First-principles data

1. GaN (gallium nitride), pair made of substitutional Mn on the Ga site and substitutional Mg on the Ga site (MnGa–MgGa), charge 0, spin 3/2, about Cs symmetry, nucleus: Ga with 4 N at 1.94 to 1.95 Å, 3.22 Å from the atom with the most spin, mean of 2 alike: HSE06 (remark: the isotropic part lacks core polarization) isotropic hf interaction constant a of ⁶⁹Ga 18.9 MHz, Ga-69 dipolar hyperfine constant A_dip (A∥ = A_iso + 2A_dip) 1.61 MHz
2. monoclinic gallium oxide, pair made of substitutional Zn on the Ga site and substitutional C on the O site (ZnGa–CO), charge 0, spin 1/2, on the Ga site with 4 O at a mean 1.84 Å and the O site with 3 Ga at a mean 1.87 Å, about C1 symmetry, nucleus: Ga with 3 O at 1.84 to 1.88 Å and 1 C at 1.99 Å, 1.99 Å from the atom with the most spin: PBEsol on HSE06 geometries (remark: the isotropic part lacks core polarization) isotropic hf interaction constant a of ⁶⁹Ga -8.14 MHz, Ga-69 dipolar hyperfine constant A_dip (A∥ = A_iso + 2A_dip) 10.7 MHz
3. GaAs (gallium arsenide), substitutional Pt on the Ga site (PtGa), charge 0, spin 3/2, about Td symmetry, nucleus: Ga with 4 As at 2.45 Å, 6.94 Å from the atom with the most spin, mean of 12 alike: HSE06 (remark: the ground state is unsure; the isotropic part lacks core polarization) isotropic hf interaction constant a of ⁶⁹Ga -2.47 MHz, Ga-69 dipolar hyperfine constant A_dip (A∥ = A_iso + 2A_dip) 0.06 MHz